Calculated properties

Within GGA-PBEsol, oxygen-site arsenic in wurtzite beryllium oxide in P63mc (defect charge of -1) is found to have a distance from As to Be (the 3 nearest Be) of 1.95 Å, a stretching force constant between As and Be (the 3 nearest Be) of 15.5 eV/Å², a distance from As to Be (the 4th nearest Be) of 1.98 Å and a stretching force constant between As and Be (the 4th nearest Be) of 12.9 eV/Å².